DFT results

r2SCAN gives V2Ni2Ga in Cmmm, No. 65 a Vzz(V) of -1.70 ×10²¹ V/m², an asymmetry parameter of the electric field gradient at V of 0.11, an abs(CQ) for V of 2.13 MHz, a highest pure quadrupole resonance frequency of vanadium of 0.456 MHz, a Vzz(Ni) of -2.00 ×10²¹ V/m² and an asymmetry parameter of the electric field gradient at Ni of 0.32.